Crystal & Symmetry & Case & Method & Remark & Calculated energy gap [eV] \\
\hline
Cu2 La1 Ni2 Y1 & P-3m1 & - & HSE06 & - & 0.00 \\
Ce2 Li2 O2 S1 Te1 & Imma & - & r2SCAN+SOC & - & 0.00 \\
Hg1 Se7 Te1 Zn7 & P3m1 & -2% uniaxial strain parallel to [0001] & HSE06 & - & 1.27 \\
Mn1 Pd1 & P4/mmm & ε$_{biax}$ = +1% in the (001) plane & HSE06 & not the ground state & 0.00 \\
MgCd2HgSe4 & P3m1 & - & PBE0 & - & 1.84 \\
Au2 Mg1 S3 Se1 Si1 & Cm & - & evGW0@r2SCAN & - & 2.21 \\
Al1 As1 Ga2 Se3 & Cm & - & SCAN+rVV10 & - & 0.60 \\
Ag2CdSiS2Se2 & C2 & -0.8% biaxial strain in the (001) plane & HSE06 & - & 1.78 \\
Au1 Cl6 Cu1 & R-3 & - & LMBJ & - & 0.23 \\
Ag1 Al2 Cu4 Ni5 & Cm & - & PBEsol & - & 0.00 \\
In5 Mg1 Zr4 & P4/mmm & - & HSEsol & - & 0.00 \\
Co4 Si1 & I4/m & AFM, alternating (001) planes & HSE06 & - & 0.00 \\